formula  space group  theory  volumetric mass density [g/cc]  ΔE vs. competing phases [meV per atom]  atomization energy per atom [eV per atom]  D(E_F) [per eV per atom]
Ag1 Mg1 Zr2  P4mm  r²SCAN  6.15  8  4.09  0.54